Formula & Symmetry & Case & Method & Remark & Result \\
\hline
AlMgNi$_{2}$ & Fm$\bar{3}$m & - & DFT (LDA) & - & volume 12.1 Å³ per atom \\
wurtzite magnesium selenide & - & - & PET-OMat-S (machine-learned potential) & without LO-TO splitting & maximum zone-center phonon frequency (no LO-TO splitting) 283 cm-1 \\
NaMgAsO4 & I-4 & at 20 GPa & DFT-HSE06 & - & volume 11.3 Å³ per atom \\
Pd$_{2}$Ta & Immm & -1.5% uniaxial strain along [001] & DFT-PBEsol & - & lowest optical phonon frequency at Γ (imaginary shown as negative) 119.4 cm-1 \\